Calculated properties

r2SCAN with HSE06 band edges run on MgBe₂S₃ (space group Cc, #9), Cl replacing S, position 4a, x/a = 0.35, y/b = 0.4, z/c = 0.09 (remark: further charges may be stable) finished: unpaired-spin count for q = +1 = 0.00, unpaired-spin count for q = 0 = 1
r2SCAN with HSE06 band edges run on AgSnO(AsO₄) (space group C2/c, #15), N replacing O, 8f site at (0.1, 0.21, 0.62) finished: unpaired-spin count for q = +1 = 0.00, unpaired-spin count for q = 0 = 1, unpaired-spin count for q = -1 = 0.00
r2SCAN with HSE06 band edges run on Na₄CdU₃N₈ (space group R3̄m, #166), C replacing N, 6c site (0, 0, 0.23) (remark: further charges may be stable) finished: unpaired-spin count for q = +3 = 2, unpaired-spin count for q = -1 = 0.00
r2SCAN+rVV10 with HSE06 band edges run on Cd₂ZnSe₂S (space group Cmc2₁, #36), Zn-site vacancy (remark: further charges may be stable) finished: unpaired-spin count for q = +2 = 0.00, unpaired-spin count for q = 0 = 0.00, unpaired-spin count for q = -1 = 1, unpaired-spin count for q = -2 = 0.00
r2SCAN with HSE06 band edges run on half-Heusler ScNiSb, O replacing Sb finished: unpaired-spin count for q = 0 = 1, unpaired-spin count for q = -1 = 0.00
r2SCAN with HSE06 band edges run on Ca3ZrSi2O9 (space group P21/c), Ca vacancy, site 4e at 0.36 0.08 0.39 finished: unpaired-spin count for q = +4 = 0.00, unpaired-spin count for q = +3 = 1, unpaired-spin count for q = +2 = 2, unpaired-spin count for q = +1 = 1, unpaired-spin count for q = 0 = 0.00, unpaired-spin count for q = -1 = 1
r2SCAN+rVV10 with HSE06 band edges run on W₃Se₄S₂ (space group P6̄m2, #187), N replacing Se, 2g site at (0, 0, 0.4) (remark: further charges may be stable; The perfect crystal gains by a distortion that a defect or a carrier set off in another calculation, so it is probably unstable at 0 K, and these numbers are for the undistorted form) finished: unpaired-spin count for q = 0 = 1, unpaired-spin count for q = -1 = 0.00
r2SCAN with HSE06 band edges run on wurtzite AlN, antisite N on the Al sublattice (remark: further charges may be stable) finished: unpaired-spin count for q = +2 = 0.00, unpaired-spin count for q = +1 = 1, unpaired-spin count for q = 0 = 0.00, unpaired-spin count for q = -1 = 1, unpaired-spin count for q = -3 = 1, unpaired-spin count for q = -4 = 0.00
r2SCAN with HSE06 band edges run on Lu₃B₅O₁₂ (space group Pmna, #53), B-site vacancy, lattice site 8i, frac. coords [0.2, 0.47, 0.85] (remark: further charges may be stable) finished: unpaired-spin count for q = +2 = 1, unpaired-spin count for q = +1 = 0.00, unpaired-spin count for q = -1 = 2, unpaired-spin count for q = -2 = 1, unpaired-spin count for q = -3 = 0.00
r2SCAN+rVV10 with HSE06 band edges run on Sn(IO3)4 (space group P-1), Ga on Sn's site finished: unpaired-spin count for q = +2 = 1, unpaired-spin count for q = +1 = 0.00, unpaired-spin count for q = 0 = 1, unpaired-spin count for q = -1 = 0.00
r2SCAN with HSE06 band edges run on BaHf₂O₅ (space group C2/m, #12), K replacing Ba, position 2a, x/a = 0, y/b = 0, z/c = 0 (remark: further charges may be stable) finished: unpaired-spin count for q = 0 = 1, unpaired-spin count for q = -1 = 0.00
r2SCAN with HSE06 band edges run on wolframite-type MgWO₄, Li replacing Mg (remark: further charges may be stable) finished: unpaired-spin count for q = 0 = 1, unpaired-spin count for q = -1 = 0.00
r2SCAN with HSE06 band edges run on Sr₃O(CO₄) (space group I4/mcm, #140), S replacing O, 16l site at (0.12, 0.62, 0.33) finished: unpaired-spin count for q = +3 = 1, unpaired-spin count for q = +2 = 0.00, unpaired-spin count for q = 0 = 0.00, unpaired-spin count for q = -2 = 0.00
r2SCAN with HSE06 band edges run on Li2HfF6 (space group P-31m), Al on Hf's site (remark: further charges may be stable) finished: unpaired-spin count for q = 0 = 1, unpaired-spin count for q = -1 = 0.00
r2SCAN+rVV10 with HSE06 band edges run on Ag₂CdGeTe₃Se (space group Cm, #8), Cr replacing Ge (remark: further charges may be stable) finished: unpaired-spin count for q = 0 = 2, unpaired-spin count for q = -1 = 3
r2SCAN+rVV10 with HSE06 band edges run on Ba₄TiSb₄ (space group P4₂/nmc, #137), interstitial H atom finished: unpaired-spin count for q = +1 = 0.00, unpaired-spin count for q = 0 = 1, unpaired-spin count for q = -1 = 0.00